MACE-MPA-0+D3(BJ) (machine-learned potential) predicts that BaCuBiSe3 (P21/m, No. 11) has a lowest optical phonon at the zone centre (negative if imaginary) of 33.71 cm⁻¹.
PET-OMat-S (machine-learned potential) gives the Ni4Cu5 (101) surface (I4/mmm, No. 139) (thickness t = 9.5 Å) a surface energy of 2.07 J/m2.